Simulation summary

## B$_{2}$Fe$_{7}$Zr$_{3}$ (R$\bar{3}$m, #166)
r2SCAN meta-GGA results
unscreened plasma frequency: 1.70 eV
root mean square (RMS) electron velocity on the Fermi surface: 1.37 ×10⁵ m/s
figure of merit ρ$_{0λ}$: 25.9 ×10⁻¹⁶ Ω m²
minimum unscreened plasma frequency: 1.58 eV
maximum plasma frequency: 1.75 eV
ρλ along the most favorable axis: 24.6 ×10⁻¹⁶ Ω m²

## Ir$_{2}$La$_{3}$Si$_{4}$ (C2/m, #12)
r2SCAN meta-GGA results
unscreened plasma frequency: 2.82 eV
root mean square (RMS) electron velocity on the Fermi surface: 4.29 ×10⁵ m/s
figure of merit ρ$_{0λ}$: 28.0 ×10⁻¹⁶ Ω m²
minimum unscreened plasma frequency: 2.42 eV
maximum plasma frequency: 3.10 eV
ρλ along the most favorable axis: 24.4 ×10⁻¹⁶ Ω m²

## MgN$_{4}$ScTa$_{2}$ (P2/m, #10)
r2SCAN meta-GGA results
unscreened plasma frequency: 5.71 eV
root mean square (RMS) electron velocity on the Fermi surface: 6.49 ×10⁵ m/s
figure of merit ρ$_{0λ}$: 10.5 ×10⁻¹⁶ Ω m²
minimum unscreened plasma frequency: 3.99 eV
maximum plasma frequency: 6.54 eV
ρλ along the most favorable axis: 8.25 ×10⁻¹⁶ Ω m²

## FeNb$_{3}$Ta$_{2}$ (Cmmm, #65)
r2SCAN meta-GGA results
unscreened plasma frequency: 5.37 eV
root mean square (RMS) electron velocity on the Fermi surface: 4.66 ×10⁵ m/s
figure of merit ρ$_{0λ}$: 8.56 ×10⁻¹⁶ Ω m²
minimum unscreened plasma frequency: 4.19 eV
maximum plasma frequency: 6.43 eV
ρλ along the most favorable axis: 6.15 ×10⁻¹⁶ Ω m²